Calculated properties

HSE06 on r2SCAN geometries gives an H atom (neighbours Zn at 1.65 Å (which has 3 O); nearest O at 2.73 and 2.78 Å) at an O vacancy holding one H (charge 0; as H on metal; the missing O was bonded to 2 In and 2 Zn; nearest metals Zn at 2.0 Å, In at 2.1 Å, In at 2.4 Å, Zn at 3.0 Å and Zn at 3.1 Å) in amorphous In-Zn oxide (In:Zn = 1:3) (remark: a learned potential made the glass; this form is never the stable one in HSE06) a net s spin on the atom (in its PAW sphere) of 0.027 electrons.
DFT-r2SCAN predicts that a freestanding [111]-oriented nanowire, 0.47 nm in diameter, of wolfram (Im-3m) (periodic cell containing 3 atoms) (remark: magnetic here, unlike the bulk, perhaps spuriously; functionals differ widely on its moments; another spin state competes) has a largest atomic magnetic moment of 0.31 μB and a net sum of the atomic magnetic moments (per 3-atom cell) of 0.93 μB.